Q: What does PET-OMat-S (machine-learned potential) give for Chevrel-phase Mo₆US₈ (under biaxial strain of +2% in the (101̄0) plane)?
A: The strain energy is 8.328 meV per atom and the mean in-plane stress (negative in compression) is 3.483 GPa.